Calculated properties

At the r2SCAN + one-dimensional multiphonon theory with HSE06 coupling level, Ge on N's site in beta-Si3N4 in P63/m (on the N site with 3 Si neighbours at a mean 1.74 Å, net spin 0 μB at charge +3 and 1 μB at charge +2, in a metastable form at charge +2) (remark: it has rearranged away from the named sites; one charge is never the lowest (negative U); the repulsion is overstated; such values missed their lab check badly, and real capture can be far faster) shows a hole capture cross section by direct multiphonon emission at 300 K for the defect in charge state +2 of 1.3e-23 cm².
At the r2SCAN+rVV10 level, In (single atom) / free-standing pristine 1L 1T-TiS2 (remark: not checked against measurements; assumes that the spin changes freely) shows a through-sheet diffusion barrier from where the atom lands of 4.42 eV.
At the B2GP-PLYP-D3(BJ)//ωB97X-D3(BJ) level, the vapor-phase elimination of atomic Br from RhOBr to give RhO (remark: not checked against measurements) shows a bond dissociation energy D_0 of 2.84 eV.
At the HSE06 ΔSCF on r2SCAN geometries level, an In atom (neighbours O at 2.12, 2.18, 2.19, 2.28 and 2.50 Å; H at 1.83 Å; nearest metal Ga at 2.92 Å; 1.83 Å from the defect) at interstitial H (charge -1; as H on metal; nearest metals In at 1.8 Å, Zn at 2.0 Å, Zn at 2.4 Å, Zn at 2.5 Å and In at 3.2 Å) in low-density a-InGaZnO4 model with ρ = 5.24 g·cm⁻³ (remark: not checked against measurements; a learned potential made the glass; usually not the lowest form at this charge; without the cell's charged background, about 0.2 eV higher per unit of positive charge) shows an In 3d binding energy relative to the average for indium in the defect-free film of -0.32 eV.
According to hybrid DFT (HSE06), Ru_i in m-HfO2 (charge +3, spin 1/2, about Ci symmetry, nucleus: Hf with 7 O at 2.03 to 2.28 Å and 1 Ru at 2.58 Å, 2.58 Å from the atom with the most spin, mean of 2 alike) (remark: hardly checked against measurements for such a metal; the isotropic part lacks core polarization) has a smallest-magnitude principal value of the ¹⁷⁷Hf hyperfine tensor of -3.08 MHz, an intermediate-magnitude principal value of the ¹⁷⁷Hf hyperfine tensor of -3.54 MHz and a largest-magnitude principal value of the ¹⁷⁷Hf hyperfine tensor of -3.77 MHz.
According to ωB97X-D3(BJ), the transition state of the gas-phase reaction Ru(EtCp)(dmpd) + C6H5OH → Ru(OC6H5)(dmpd) + EtCpH (singlet path; second reactant: a molecular model of a phenolic hydroxyl; surface modeled: an oxidised carbon mask, or a resist; EtCpH: 1-ethylcyclopentadiene, dmpd: 2,4-dimethylpentadienyl) has a d(Ru–C) of the breaking bond of 2.30 Å, a Ru-C Mayer bond order (breaking bond) of 1.01, a d(H–O) of the breaking bond of 1.30 Å, a H-O Mayer bond order (breaking bond) of 0.33, a length of the developing ruthenium–oxygen bond of 2.16 Å and a Mayer bond index for the forming Ru-O bond of 0.33.
According to CCSD(T)//ωB97X-D3(BJ), Br-atom loss on electron ionization of gaseous TaBr2 (products: TaBr⁺ + Br + 2 e⁻) (remark: not checked against measurements; a ground state's spin is unsure) has a 0 K thermochemical limit for the reaction of 11.82 eV.
At the r2SCAN + dilute-defect thermodynamics level, ScSi in Cmcm, no. 63 (Sc-rich by 0.2 at.%) (remark: this method missed its lab check on diffusion in compounds; a lower path may exist) shows a Q_eff (E_f + Em) for diffusion via Si vacancies, ∥ a, 300 °C of 4.41 eV, a total effective activation energy Qa for diffusion parallel to the a axis by the Si antisite/vacancy defect pair at 300 °C, sum of formation and migration terms of 11.62 eV and a Q_eff for a-axis diffusion via divacancies at 300 °C, E_f + Em of 5.46 eV.